According to HSE06 hybrid DFT, the (11-20) surface plane of NaScSTe [R3m] (6.0 Å slab) has a calculated smallest direct gap of 1.909 eV.
At the r2SCAN+D3(BJ) level, a neutral Zr-on-Ti antisite in Ti2ZrS6 [P-3m1] (36-atom cell) shows a mean outward shift of the defect site's first shell of neighbours of 0.092 Å and a largest shift of a host atom of 0.093 Å.
At the PET-OMat-S (machine-learned potential) level, ordered Ga0.8Al0.2As [I-4] shows a formation energy of -0.36 eV/atom.
At the PET-OMat-S (machine-learned potential) level, the (110) surface plane of zinc-blende CuCl [F-43m] (13.1 Å slab) shows a surface energy of -0.08 J/m2.
According to PET-OMat-S (machine-learned potential), YSc3AlN5 [Cm] has a formation energy of -1.68 eV/atom.
According to r2SCAN meta-GGA, a sheet of Ga4TeSeS2 has a lattice constant a of 3.768 Å, a lattice constant b of 6.502 Å and a height between the outermost atoms of 4.852 Å.
At the DFT (PBE) level, Si4Sn3Ge [P-43m] shows a bulk modulus of 59 GPa.
According to DFT (PBEsol), a substitutional La impurity at the Zr site (La_{Zr}) in ordered Hf0.25Zr0.5Ti0.25O2 [P-42m] (substitution level 1/4) has a lattice constant c of 5.088 Å, a mean distance from the doped site to its 8 nearest neighbours of 2.447 Å and a change in volume per atom of 7.037 %.
According to DFT (PBE), the (100) surface plane of CaC2-type LaC2 (3.9 Å slab) has a density of states within about 0.2 eV of the Fermi level of 0.329 states/eV per atom.
At the r2SCAN+rVV10 level, the (010) surface plane of C54 TiGe2 (10.7 Å slab) shows a work function of 4.73 eV.
At the DFT (PBE) level, neutral Al on the C site (Al_{C}) in antiperovskite Sc3AlC (40 atoms per supercell) shows a density of states within about 0.4 eV of the Fermi level of 0.500 states/eV per atom.
At the DFT (PBEsol) level, the (001) surface plane of Al4GeO8 [C2/m] (7.6 Å slab) shows a surface energy of 1.51 J/m2.
At the MACE-MPA-0 (machine-learned potential) level, neutral Ca on the Sr site (Ca_{Sr}) in ordered Sr0.5Ca0.5CuO2 [P4/mmm] (32-atom supercell, referenced to the pure elements) shows a formation energy of -0.17 eV.
According to PBE+D3(BJ), a substitutional Br impurity at the Te site (Br_{Te}) in ordered HfS0.5SeTe0.5 [P3m1] (Br doping level: 25%) (remark: doubtful) has a density of states within about 0.4 eV of the Fermi level of 0.216 states/eV per atom.
According to SCAN, a substitutional As impurity at the Si site (As_{Si}) in TiPtSi [Pnma] (As doping level: 25%) (remark: doubtful) has a net spin moment of the cell of 0.000 μB and a largest spin moment on one atom of 0.000 μB.
According to rSCAN, TaNb2WO8 [P-1] (remark: doubtful: it includes the strain energy of another functional's geometry) has an energy of mixing from Nb3WO8 and Ta3WO8 in the C2/m structure of -0.999 meV/atom.